Computed values

formula	system	theory	remark	result
Ge–N bond cleavage in GeF<sub>3</sub>-NHGe(OH)<sub>3</sub> (a cluster model of the oxidized germanium nitride surface) by F⁻ in aqueous solution	with 3 extra explicit water molecules and 1 M etchant, via an associative route	LC-ωPBE-D3(BJ)/SMD//B3LYP-D4	this method missed its lab check	G<sub>rel</sub> of the 4th TS (Ge–N bond-breaking step, 25 °C, separated reactants as reference) -35.0 kJ/mol; Gibbs free energy change from the separated reactants to the product complex at 25 °C -71.0 kJ/mol
wet chemical oxidation of the Al-As bond in AlAs (cluster model AlCl2(H2O)-AsH2) by aqueous H2O2	3 further explicit waters, etchant at 1 mol/L, multistep oxidation	ωB97M-V/SMD//B3LYP-D4	this method missed its lab check; probably too high, as this functional overestimates saddles with a long O-O bond; includes the metal's uptake of water; the metal may hold too few waters	Gibbs energy of the fourth transition state relative to the separated reactants (As-O forms, Al-As breaks and O-O breaks, 25 °C) 32.9 kJ/mol
aqueous reaction Si(NHSiH<sub>3</sub>)(NH<sub>2</sub>)<sub>2</sub>-NHSiH<sub>3</sub> + H<sub>2</sub>F<sub>3</sub>⁻ (Si–N scission, SiN_x cluster model)	with 3 extra explicit water molecules and 1 M etchant, via an associative route	r2SCAN-D4/SMD//B3LYP-D4	this method missed its lab check; in ωB97M-V/SMD it lies below a neighboring minimum, so is no barrier from that side	free energy of the H-transfer transition state TS4 relative to the isolated reactants at 25 °C -54.9 kJ/mol
Si-Si bond cleavage in SiF<sub>3</sub>-Si(OH)<sub>3</sub> (a cluster model of silicon) by HF<sub>2</sub>⁻ in aqueous solution	with 3 extra explicit water molecules and 1 M etchant, via an associative route	ωB97M-V/C-PCM//B3LYP-D4	this method missed its lab check	fourth transition-state free energy with respect to infinitely separated reactants (2 hydrogen transfers, 25 °C) 34.9 kJ/mol; Gibbs free energy change from the separated reactants to the product complex at 25 °C -185.5 kJ/mol
Si-Si bond cleavage in Si(OH)<sub>3</sub>-SiF<sub>3</sub> (a cluster model of silicon) by OH⁻ in aqueous solution	with 3 extra explicit water molecules and 1 M etchant, via an associative route	r2SCAN-D4/SMD//B3LYP-D4	this method missed its lab check	Gibbs energy of the fourth transition state relative to the separated reactants (Si-O forms and 2 H transfers, 25 °C) -8.5 kJ/mol; Gibbs free energy change from the separated reactants to the product complex at 25 °C -125.0 kJ/mol
reaction in which HF<sub>2</sub>⁻, accompanied by NH<sub>4</sub>⁺, splits the Si–N bond of the silicon nitride model fragment Si(NHSiH<sub>3</sub>)(NH<sub>2</sub>)<sub>2</sub>-NHSiH<sub>3</sub> in an aqueous medium	3 more waters included explicitly, 1 mol dm⁻³ etchant with its components already associated, proceeds associatively	LC-ωPBE-D3(BJ)/SMD//B3LYP-D4	this method missed its lab check; in ωB97M-V/SMD it lies below a neighboring minimum, so is no barrier from that side	free energy of the H-transfer transition state TS4 relative to the isolated reactants at 25 °C -23.8 kJ/mol
the aqueous cleavage of the Si-N bond of SiF3-NHSiF3 (a cluster model of silicon nitride) by water	3 further explicit waters, in pure water, associative path	r2SCAN-D4/SMD//B3LYP-D4	this method missed its lab check	G<sub>rel</sub> of the 4th TS (Si–N bond-breaking step, 25 °C, separated reactants as reference) -8.6 kJ/mol; Gibbs free energy change from the separated reactants to the product complex at 25 °C -35.9 kJ/mol
reaction of HF with Si(OH)F<sub>2</sub>–OSiH<sub>3</sub> (model compound for SiO<sub>2</sub>) that cleaves the Si–O linkage in aqueous solution	cluster-continuum, 1 added explicit waters, etchant at 1 M, addition–elimination via an adduct	PBE0-D3(BJ)/SMD//B3LYP-D4	this method missed its lab check; a structure keeps a stray imaginary mode	G<sub>rel</sub> of the 4th TS (Si–O bond-breaking step, 25 °C, separated reactants as reference) 32.9 kJ/mol
silicon nitride wet-etch step in which water, aided by H3PO4, cleaves the Si-N bond of the model cluster SiF3-NHSi(OH)3 in aqueous solution	3 further explicit waters, etchant at 1 mol/L, associative path	r2SCAN-D4/SMD//B3LYP-D4	this method missed its lab check; in ωB97M-V/SMD it lies below a neighboring minimum, so is no barrier from that side	free energy of the H-transfer transition state TS4 relative to the isolated reactants at 25 °C -38.6 kJ/mol; free energy of TS5 (2 H transfers) relative to isolated reactants at 25 °C 5.8 kJ/mol
the aqueous cleavage of the Si-O bond of SiF-O at a corner of the prism Si6O9, on the edge between its two triangles, whose other corners bear H (a cluster model of SiO2) by H3PO4	3 further explicit waters, etchant at 1 mol/L, associative path	ωB97M-V/C-PCM//B3LYP-D4	this method missed its lab check; the vibrations don't confirm a saddle	G<sub>rel</sub> of the 4th TS (Si–O bond-breaking step, 25 °C, separated reactants as reference) 65.2 kJ/mol
Si–O bond cleavage in SiF<sub>3</sub>-OGa(OH)<sub>2</sub>(H<sub>2</sub>O) (gallium silicate cluster model) by HF in aqueous solution	with 3 extra explicit water molecules and 1 M etchant, via an associative route	LC-ωPBE-D3(BJ)/SMD//B3LYP-D4	this method missed its lab check; in ωB97M-V/SMD it lies below a neighboring minimum, so is no barrier from that side; includes the metal's uptake of water; the metal may hold too few waters; forms with a further bridge, which can be much lower, were left out	free energy of the H-transfer transition state TS4 relative to the isolated reactants at 25 °C -28.5 kJ/mol
rupture of the Ta–O linkage of TaO(OH)<sub>2</sub>-OTaO(OH)<sub>2</sub> (a molecular model of Ta<sub>2</sub>O<sub>5</sub>) in water on attack by HO<sub>2</sub>⁻ (whose O–O linkage stays intact)	extra explicit waters: 3, etchant: 1 M, path: new group binds to the metal first	r2SCAN-D4/SMD//B3LYP-D4	this method missed its lab check; includes the metal's uptake of water; the metal may hold too few waters; forms with a further bridge, which can be much lower, were left out	fourth transition-state free energy with respect to infinitely separated reactants (2 hydrogen transfers, 25 °C) -122.3 kJ/mol; G(INT4) − G(separated reactants), bond intact, new non-aqua group on the metal, 25 °C -158.4 kJ/mol; Gibbs free energy change from the separated reactants to the product complex at 25 °C -135.6 kJ/mol
aqueous-phase Si-N cleavage by HF + H<sub>3</sub>PO<sub>4</sub> in Si(NH<sub>2</sub>)<sub>2</sub>(OH)-NH<sub>2</sub> (SiN cluster model)	3 more waters included explicitly, 1 mol dm⁻³ etchant with its components already associated, proceeds associatively	ωB97M-V/SMD//B3LYP-D4	this method missed its lab check	ΔG(TS4) vs. separated reactants (Si-O formation, 25 °C) -54.9 kJ/mol; free energy of intermediate 5 (adduct) at 25 °C with respect to the separated reactants -96.9 kJ/mol; Gibbs free energy of intermediate 6 (adduct) relative to the separated reactants at 25 °C -139.7 kJ/mol; Gibbs energy ΔG of transition state 6 (silicon–nitrogen bond cleavage) at 25 °C referenced to the reactants at infinite separation -104.1 kJ/mol; Gibbs free energy change from the separated reactants to the product complex at 25 °C -140.7 kJ/mol
reaction in which OH⁻, accompanied by N(CH<sub>3</sub>)<sub>4</sub>⁺, splits the Si–N bond of the silicon nitride model fragment Si(NH<sub>2</sub>)(OH)<sub>2</sub>-N(SiH<sub>3</sub>)<sub>2</sub> in an aqueous medium	3 more waters included explicitly, 1 mol dm⁻³ etchant with its components already associated, proceeds associatively	ωB97M-V/C-PCM//B3LYP-D4	this method missed its lab check	free energy of the fourth transition state (Si–N bond breaking with hydrogen transfer) with respect to the isolated reactants at 25 °C 41.6 kJ/mol; Gibbs free energy change from the separated reactants to the product complex at 25 °C -30.9 kJ/mol
cleavage of SiF<sub>3</sub>-SiH<sub>2</sub>PH<sub>2</sub> at its Si-Si bond by HF<sub>2</sub>⁻ in water, as a cluster model for phosphorus-doped silicon	with 3 extra explicit water molecules and 1 M etchant, via an associative route	DLPNO-CCSD(T)/CBS//B3LYP-D4 plus ωB97M-V/SMD solvation	this method missed its lab check; in ωB97M-V/SMD it lies below a neighboring minimum, so is no barrier from that side	fourth transition-state free energy with respect to infinitely separated reactants (2 hydrogen transfers, 25 °C) 22.3 kJ/mol
Si–N bond-breaking step in the wet etching of SiCN (modeled by the Si(CH<sub>3</sub>)(NH<sub>2</sub>)<sub>2</sub>-NHSiH<sub>3</sub> cluster) by aqueous HF with HCl	3 more waters included explicitly, 1 mol dm⁻³ etchant with its components already associated, proceeds associatively	PBE0-D3(BJ)/SMD//B3LYP-D4	this method missed its lab check; no saddle was found, so a constrained structure stands in for it	G<sub>rel</sub> of the 4th TS (Si–N bond-breaking step, 25 °C, separated reactants as reference) -68.1 kJ/mol
Si–Si bond-breaking reaction of NH<sub>4</sub>⁺/F⁻ with SiF<sub>3</sub>-SiH<sub>3</sub>, a cluster model for silicon, in water	3 more waters included explicitly, 1 mol dm⁻³ etchant with its components already associated, proceeds associatively	LC-ωPBE-D3(BJ)/SMD//B3LYP-D4	this method missed its lab check; in ωB97M-V/SMD it lies below a neighboring minimum, so is no barrier from that side	fourth transition-state free energy with respect to infinitely separated reactants (2 hydrogen transfers, 25 °C) 52.4 kJ/mol
silicon nitride wet-etch step in which H2O cleaves the Si-N bond of the model cluster SiF3-NHSi(OH)3 in aqueous solution	3 further explicit waters, in pure water, associative path	ωB97M-V/SMD//B3LYP-D4	this method missed its lab check; no saddle was found, so a constrained structure stands in for it	G<sub>rel</sub> of the 4th TS (Si–N bond-breaking step, 25 °C, separated reactants as reference) -11.2 kJ/mol
Si–N bond cleavage in the silicon nitride cluster model Si(NH<sub>2</sub>)F<sub>2</sub>-NHSiH<sub>3</sub> by F⁻ with NH<sub>4</sub>⁺ in aqueous solution	3 more waters included explicitly, 1 mol dm⁻³ etchant with its components already associated, proceeds associatively	ωB97M-V/C-PCM//B3LYP-D4	this method missed its lab check	free energy of the H-transfer transition state TS4 relative to the isolated reactants at 25 °C -23.2 kJ/mol; Gibbs free energy of the fourth intermediate (adduct) relative to the separated reactants at 25 °C -52.1 kJ/mol; Gibbs free energy of the fifth transition state (Si–N bond cleavage) relative to the separated reactants at 25 °C -22.7 kJ/mol; Gibbs free energy change from the separated reactants to the product complex at 25 °C -59.6 kJ/mol
Si-B bond breaking in the B-doped Si model anion SiF<sub>3</sub>-BH<sub>3</sub>⁻ by OH⁻ in aqueous solution	with 3 extra explicit water molecules and 1 M etchant, via an associative route	ωB97M-V/SMD//B3LYP-D4	this method missed its lab check; in ωB97M-V/SMD it lies below a neighboring minimum, so is no barrier from that side; continuum solvation is poor at so high a charge	G<sub>rel</sub> of the 4th TS (Si–B bond-breaking step, 25 °C, separated reactants as reference) 1.6 kJ/mol